Task: estimate the optB88-vdW result for HfZrN2 (P-6m2, no. 187) (relaxed from P3m1) (remark: doubtful).
Answer: average band velocity magnitude at EF 4.584 10⁵ m/s